Simulation summary

1T-TiSe$_2$, uniaxial strain ε = -0.75% along [11$\bar{2}$0] by r2SCAN+D3(BJ) => mean ε$_{trans}$ 0.177 %